1. WO3 (Pbcn): r2SCAN (remark: has imaginary modes) most imaginary phonon frequency -24 cm-1, highest phonon frequency 1077 cm-1
2. monoclinic Ag3NiP2O8 (C2/m): r²SCAN+U (remark: has imaginary modes) most imaginary phonon frequency -31 cm-1
3. cubic AlScF6 (Fm-3m): r2SCAN (remark: has imaginary modes) most imaginary phonon frequency -36 cm-1, highest phonon frequency 751 cm-1, highest longitudinal phonon frequency at gamma 751 cm-1
4. monoclinic NaSbS2 (sodium antimony disulfide) (C2/m): r2SCAN (remark: has imaginary modes) most imaginary phonon frequency -166 cm-1, highest phonon frequency 357 cm-1, highest longitudinal phonon frequency at gamma 354 cm-1
5. La4Ti3O12 (P-1): r2SCAN (remark: has imaginary modes) most imaginary phonon frequency -188 cm-1, highest phonon frequency 735 cm-1, highest longitudinal phonon frequency at gamma 734 cm-1
6. CaMnMo2O8 (I-4m2): r²SCAN+U (remark: has imaginary modes) most imaginary phonon frequency -72 cm-1, highest phonon frequency 975 cm-1
7. rhombohedral IrCu2Ba2O6 (R-3m): r2SCAN (remark: has imaginary modes) most imaginary phonon frequency -90 cm-1
8. K3SbS4 (I-43m): r²SCAN+rVV10 (remark: has imaginary modes) most imaginary phonon frequency -39 cm-1, highest phonon frequency 378 cm-1, highest longitudinal phonon frequency at gamma 378 cm-1
9. monoclinic ZrFeCl6 (C2/c): r²SCAN+U+rVV10 (remark: has imaginary modes) most imaginary phonon frequency -193 cm-1, highest phonon frequency 358 cm-1
10. hexagonal RbCuCl3 (rubidium copper trichloride) (P63/mmc): r²SCAN+rVV10 (remark: has imaginary modes) most imaginary phonon frequency -268 cm-1
11. orthorhombic ZnSr2O3 (Immm): r2SCAN (remark: has imaginary modes) most imaginary phonon frequency -69 cm-1, highest phonon frequency 603 cm-1, highest longitudinal phonon frequency at gamma 593 cm-1
12. CaSnO3 (Imma): r2SCAN (remark: has imaginary modes) most imaginary phonon frequency -135 cm-1, highest phonon frequency 766 cm-1, highest longitudinal phonon frequency at gamma 766 cm-1
13. monoclinic ZnLa2O4 (C2/m): r2SCAN (remark: has imaginary modes) most imaginary phonon frequency -60 cm-1, highest phonon frequency 718 cm-1, highest longitudinal phonon frequency at gamma 718 cm-1
14. tetragonal Ni2AgF6 (P42/mnm): r²SCAN+U (remark: has imaginary modes) most imaginary phonon frequency -52 cm-1, highest phonon frequency 525 cm-1, highest longitudinal phonon frequency at gamma 523 cm-1
15. trigonal IrSrSbO6 (P-31c): r2SCAN (remark: has imaginary modes) most imaginary phonon frequency -82 cm-1, highest phonon frequency 688 cm-1
16. orthorhombic K2SbF5 (potassium pentafluoroantimonate(III)) (Cmcm): r2SCAN (remark: has imaginary modes) most imaginary phonon frequency -40 cm-1, highest phonon frequency 571 cm-1, highest longitudinal phonon frequency at gamma 571 cm-1